1. isolated Hf adatom at the A step of stepped Os(0001) (square microfacet): r2SCAN+rVV10 E(step foot) − E(terrace) -1.552 eV
2. reactant complex of the gas-phase abstraction Ti(N(CH3)2)2Cl2 + NH2 → Ti(CH3NCH2)(N(CH3)2)Cl2 + NH3, doublet: r2SCAN-D4//ωB97X-D3(BJ) (remark: not checked against measurements) H_rel (298 K, separated reactants as zero) -48.1 kJ mol⁻¹
3. wurtzite gallium nitride (P6₃mc, #186), Au on the Ga site (Au_Ga), charge 0, spin 1, about Cs symmetry, nucleus: Ga with 4 N at 1.94 to 1.95 Å, 3.24 Å from the atom with the most spin, mean of 2 alike: hybrid DFT (HSE06) (remark: the ground state is unsure; the isotropic part lacks core polarization) A_iso(⁶⁹Ga) -26.3 MHz, anisotropic part (A∥ − a_iso)/2 of the ⁶⁹Ga hyperfine interaction -0.45 MHz
4. short-circuited TiN(111)/wz-Al₀.₆₇Sc₀.₃₃N(0001)/TiN(111) heterostructure with each electrode terminated by its Ti plane, 8 cation planes thick, ordered alloy with zigzag chains of the rarer cation, rock-salt TiN strained to fit the film, abrupt single-domain model, with Sc in place of all the outermost cations at its top interface, polarized toward the top interface: r2SCAN+rVV10 (remark: not checked against measurements; the electrode is strained by up to 5.6%) out-of-plane zero-field polarization of the structure at the film center, relative to the layered hexagonal phase 109.6 μC/cm², electric displacement field (D) at the film midplane 112.2 μC/cm², out-of-plane strain εzz in the middle of the film (vs. bulk at the same in-plane lattice constants) 0.5 %
5. O-capped TiN(111), 1 ML O at next-layer N sites, H on one O in three, band of the rock of CH3 bonded to Si (the highest in wavenumber of 3 such; 3 modes per cell) at the reacting site after the step O-H* + SiMe3(NMe2) → O-SiMe3* + HNMe2, 0.9 nm² cell: r2SCAN+rVV10 (remark: not checked against measurements; an idealized termination; the product may have lower forms) IR intensity per cell with the field normal to the surface 88 km/mol
6. a-In-Ga-O (cation ratio In:Ga = 2:1), O atom (bonded to 4 In; 3.81 Å from the defect) at an O vacancy (charge 0; the missing O was bonded to 2 In and 1 Ga; nearest metals Ga at 1.6 Å, In at 2.0 Å, In at 2.6 Å, In at 3.1 Å and In at 3.4 Å): DFT (r2SCAN) (remark: such values missed their lab check; a learned potential made the glass) ¹⁷O quadrupolar coupling constant C_Q -2.82 MHz, EFG tensor asymmetry 0.44
7. amorphous phase of In-Ga-Zn-O with 3:1:1 cation stoichiometry, O atom (bonded to 2 In and 2 Zn; to 2 In and 1 Zn without the defect; 2.68 Å from the defect) at an O vacancy (charge +2; the missing O was bonded to 2 In and 2 Zn; nearest metals Zn at 2.1 Å, In at 2.2 Å, In at 2.4 Å, Zn at 3.1 Å and In at 3.8 Å): HSE06 on r2SCAN geometries (remark: such values missed their lab check; a learned potential made the glass) ¹⁷O quadrupolar coupling constant C_Q -1.54 MHz
8. Zn₄SeS₃ (P-43m, #215), Br on the S site (Br_S), an ordered alloy: DD-RSH-CAM r_min(Br–Zn), charge state q = +1 2.62 angstrom, off-center distance of the Br dopant, charge state +1 0.00 angstrom, r_min(Br–Zn), charge state q = -1 2.43 angstrom, off-center distance of the Br dopant, charge state -1 0.67 angstrom
9. initially bare diamond(100), with symmetric dimers (2×1), then modified (added F: 4.0 per nm²), recoil ejection of F from the surface, kick along the outward normal to the F atom, which has 1 F-C bond to the surface and is outermost, 1.01 nm² cell at 0 K: r2SCAN molecular dynamics (remark: not checked against measurements) estimated outward kinetic energy of the ejected F atom after a recoil of 5.59 eV 0.02 eV, estimated outward kinetic energy of the ejected F atom after a recoil of 5.897 eV 0.35 eV, estimated outward kinetic energy of the ejected F atom after a recoil of 7.346 eV 1.84 eV
10. Si(100)-(2×1):F with one F on each dimer atom, etch step (*Si)2(*SiF)CF + F(g) → (*Si)(*SiF)CF2 + *Si• (F• breaking the C-Si back bond, from the C side; C in place of the reacting Si atom), 1.18 nm² cell: r2SCAN+rVV10 ΔE_ZPE for the reaction, from isolated reactants to product 0.08 eV
11. polar orthorhombic (Pca21) Hf0.5Zr0.5O2 with Pr on 12.5% of the cation sites and compensating vacancies on 3.12% of the O sites, stress-free, one quasi-random Hf14Zr14Pr4O62 cell: r2SCAN+rVV10 (remark: not checked against measurements) a-axis lattice constant 5.290 angstrom, cell parameter b 5.103 angstrom, unit-cell dimension along the c axis 5.158 angstrom
12. wurtzite ZnO (P63mc), In on Zn's site next to a vacancy of O, in its lowest form at each charge: DD-r2SCAN (remark: not checked against measurements) minimum eigenvalue of the elastic dipole tensor P(q = +1), electron chemical potential at the VBM (positive for a defect that expands the host) 2.2 eV, intermediate principal value of the elastic dipole tensor (positive = expansive) for charge state +1, Fermi level at the VBM 2.9 eV, largest principal value of the elastic dipole tensor in charge state +1 with the Fermi level at the VBM (positive for lattice expansion) 3.3 eV
13. uncovered (0001) face of ruthenium, band of the symmetric stretch of H bonded to Ru and Si (mixed with the antisymmetric stretch of H bonded to Ru and Si; 2 modes per cell) at the reacting site before the step Cl* + SiH3* → SiH3Cl (earlier: SiH3Cl dissociates at its bond to Cl), 1.0 nm² cell: rev-vdW-DF2 (remark: not checked against measurements) IR intensity per cell with the field normal to the surface 13 km/mol
14. the reaction 2 Ni(CH2CHCH2)Cp(g) + 6 Al(CH3)2Cl(g) → Ni2Al3(s) + 3 Al(CH3)Cl2(g) + 7 C2H2(g) + 11 CH3(g): optB88-vdW//rev-vdW-DF2 (remark: this method missed its lab check, putting depositions too far uphill) E_elec(products) − E_elec(reactants) 29.79 eV, ΔG_rxn (200 °C, each gas at 1 bar) 19.16 eV, ΔG_rxn (300 °C, each gas at 1 bar) 17.27 eV, ΔG_rxn (400 °C, each gas at 1 bar) 15.38 eV
15. gas-phase dissociative ionization e⁻ + Ni(CO)2(NCMe) → Ni(CO)(NCMe)⁺ + CO + 2 e⁻, NCMe: acetonitrile: B2GP-PLYP-D3(BJ)//ωB97X-D3(BJ) (remark: not checked against measurements) thermodynamic energy threshold E_thr at 0 K 9.02 eV
16. reaction RhF₆* → RhF₅* + F* on Si-terminated MnP-type RhSi(011) (axes b < a < c) precovered with 20.2 Rh per nm², 1.58 nm² cell: harmonic transition-state theory on optB88-vdW//rev-vdW-DF2 (remark: the same calculation in rev-vdW-DF2 missed its lab check on clean surfaces' barriers; an adsorbed state may be short-lived; may be too fast, as any rise to the separated fragments isn't counted) lg(k_fwd/s⁻¹) at 200 °C 9.2, lg(k_fwd/s⁻¹) at 300 °C 9.8, lg(k_fwd/s⁻¹) at 400 °C 10.3
17. gaseous GaMe2(SMe), name: (methanethiolato)dimethylgallium: binary-encounter-Bethe (BEB) theory on G0W0 levels//ωB97X-D3(BJ) (remark: not checked against measurements) energy of the electron-impact ionisation cross-section maximum 68 eV
18. α-cristobalite SiO2(101) with 4.9 single silanols per nm², band of the Si-O stretch of O bonded to Hf and Si (mixed with the Hf-O stretch of O bonded to Hf and Si; one mode per cell) at the reacting site after the step O-Hf(C5H5)(NMe2)(OH)* + H2O → O-Hf(C5H5)(OH)2* + HNMe2 (earlier: HfCp(NMe2)3 binds at O-H and loses NMe2 as HNMe2, then H2O replaces the grafted group's NMe2 with OH, releasing HNMe2), 1.6 nm² cell: r2SCAN+rVV10 (remark: such values missed their lab check in r2SCAN+rVV10; the product may have lower forms) vibrational frequency in the harmonic approximation 1058 cm⁻¹, harmonic wavenumber after deuteration (H → D) 1059 cm⁻¹
19. zincblende indium phosphide (F-43m, #216), complex of the In vacancy and Se on the P site (V_In–Se_P), in its lowest form at each charge: DFT (r2SCAN) one third of the trace of the isotropic elastic dipole tensor, Tr(P)/3, in the -2 charge state with the Fermi energy at the valence-band edge (positive if the defect expands the lattice) -6.7 eV
20. exit-channel complex of the protolysis Pt(NH₂)F₅(g) + NH₃(g) → Pt(NH₂)₂F₄(g) + HF(g), triplet: PBE0-D3(BJ)//ωB97X-D3(BJ) (remark: not checked against measurements; strong spin-orbit coupling is left out) H_rel (298 K, separated reactants as zero) -181.2 kJ mol⁻¹
21. gaseous 1-C4H8, name: 1-butene: binary-encounter-Bethe (BEB) theory on G0W0 levels//ωB97X-D3(BJ) (remark: not checked against measurements) total ionization cross section at an incident electron energy of 10 eV 0.0165 Å², total ionization cross section at an incident electron energy of 12 eV 0.311 Å², total ionization cross section at an incident electron energy of 15 eV 1.34 Å², total ionization cross section at an incident electron energy of 20 eV 3.83 Å², total ionization cross section at an incident electron energy of 30 eV 7.58 Å², total ionization cross section at an incident electron energy of 50 eV 10.6 Å²
22. a-In-Ga-O (cation ratio In:Ga = 1:2), O atom (bonded to 3 Ga; 3.43 Å from the defect) at an O vacancy (charge 0; the missing O was bonded to 1 In and 2 Ga; nearest metals Ga at 1.5 Å, In at 1.9 Å, Ga at 2.4 Å, In at 3.2 Å and Ga at 3.6 Å): HSE06 on r2SCAN geometries (remark: such values missed their lab check; a learned potential made the glass) ¹⁷O quadrupolar coupling constant C_Q 4.39 MHz
23. CoCl2(10-14) with one added CoCl2 unit, reaction CoBr* + Cl* → CoClBr(g) at the added Co atom (originally bonded to 4 Cl), 1.49 nm² cell: r2SCAN+rVV10 (remark: not checked against measurements) ΔE_des of the etch product 1.42 eV
24. Si3Ge (P-4m2) with As on 1.04% of the Si sites (3.8×10²⁰ cm⁻³), ordered alloy, periodic array of neutral dopants, site beside 2 Si and 2 Ge, at the undoped r2SCAN lattice, site symmetry mm2, no spin-orbit coupling: TASK on r2SCAN geometries (remark: the same calculation in HSE06 missed its lab check; another form is close in energy, and other methods may prefer it) m*_opt (undoped host, rigid bands, same electron concentration) 0.433 m_0, unscreened intraband plasma energy ħω_p of the dopant-free host with the Fermi level rigidly shifted to the same electron density 1.10 eV
25. Pca2₁ Hf₀.₅Zr₀.₅O₂ with Al on 3.12% and P on 3.12% of the cation sites, stress-free, one quasi-random Hf15Zr15AlPO64 cell, single domain, axis 1 the long one and 3 along the polarization as counted from fluorite: DFT (r2SCAN) (remark: not checked against measurements) elastic stiffness C11 287 GPa, elastic stiffness C22 366 GPa, elastic stiffness C33 379 GPa, elastic stiffness C23 124 GPa, elastic stiffness C13 89 GPa, elastic stiffness C12 108 GPa
26. a-In-Zn-O (cation ratio In:Zn = 5:1), O atom (bonded to 4 In; 3.57 Å from the defect) at two interstitial H from a split H2 (charge 0; as one H on metal and a hydroxyl; the metals nearest to either H are In at 1.8 Å, Zn at 2.3 Å, Zn at 2.4 Å, In at 2.8 Å and In at 2.8 Å): DFT (r2SCAN) (remark: such values missed their lab check; a learned potential made the glass) ¹⁷O quadrupolar coupling constant C_Q 3.39 MHz, EFG tensor asymmetry 0.46
27. ZB gallium arsenide, complex of the Ga vacancy and Be on the Ga site (V_Ga–Be_Ga), charge -1, Cs symmetry, local vibrational mode: the highest of 3: HSE06 at r2SCAN's lattice (remark: the ground state's spin is unsure) harmonic frequency calculated in the 64-atom host supercell with one k-point 509 cm⁻¹
28. Nb₄N₃ (I4/mmm, #139), Pt on the N site (Pt_N), the lowest of the inequivalent sites: DFT (r2SCAN) (remark: not checked against measurements) Pt impurity formation energy, referenced to bulk Pt and N₂ 6.60 eV
29. uncovered (111) face of copper, band of the antisymmetric C-H stretch of CH3 bonded to Si (6 modes per cell) at the reacting site after the step SiMe3(NMe2) → SiMe3* + NMe2*, 0.9 nm² cell: r2SCAN+rVV10 (remark: such values missed their lab check in r2SCAN+rVV10; the product may have lower forms) intensity-weighted ⟨ν̃_harm⟩ 3063 cm⁻¹, anharmonic wavenumber estimated from a Morse potential 2931 cm⁻¹, harmonic wavenumber after deuteration (H → D) 2264 cm⁻¹
30. surface reaction CoH(PF₃)₄* → Co(PF₃)₄* + H* on silicon-terminated CoSi₂(111) precovered with 4.0 CH₃/nm², 1.49 nm² cell: rev-vdW-DF2 (remark: the saddle has no imaginary mode on a rigid slab) Co-H bond length in the transition state (breaking bond) 2.31 angstrom, q_ads(TS), net Bader charge -1.02 e, ZPE correction to Ea,fwd -0.10 eV
31. amorphous Ga-Zn oxide (Ga:Zn = 2:1), O atom (neighbours Ga at 1.83 Å (which has 4 O), Ga at 1.83 Å (3 O), Zn at 1.99 Å (4 O); 3.3 Å from the defect) at an O vacancy (charge +1; the missing O was bonded to 2 Ga and 1 Zn; nearest metals Ga at 1.8 Å, Zn at 1.9 Å, Ga at 2.2 Å, Ga at 2.7 Å and Zn at 3.3 Å): DFT (r2SCAN) (remark: not checked against measurements; a learned potential made the glass; this form is never the stable one in HSE06) isotropic hyperfine interaction constant of the ¹⁷O nucleus -50.4 MHz, principal ¹⁷O HFCC (smallest in magnitude) -38.7 MHz, intermediate-magnitude principal value of the ¹⁷O hyperfine tensor -39.0 MHz, ¹⁷O hyperfine coupling Azz (largest-magnitude principal value) -73.7 MHz
32. V_N–S pair near the Si₃N₄/GaN heterointerface on the polar faces, 1.2 Å into the amorphous Si3N4 from interface 1, the Ga face, (0001), of GaN against Si3N4: hybrid DFT (HSE06) (remark: one site in one model) net spin moment, q = +1 0.00 μ_B, shortest interatomic distance from the S atom to a bonded neighbour, Si, charge state +1 2.162 angstrom, q_IAO(S), charge state +1 -0.25 e